Simulation summary

* (101) face of α-cristobalite (SiO₂) bearing 4.9 single silanol groups per square nanometer, MoCl5 adsorbed on a full inhibitor layer of (dimethylamino)trimethylsilane (bound by SiMe3(NMe2) + H* → SiC3H9* + C2H7N; 2.5 per nm²), 1.63 nm² supercell: HSE06-D3(BJ)//r2SCAN+rVV10 (remark: not checked against measurements) molecular E_ads, negative for exothermic adsorption -0.61 eV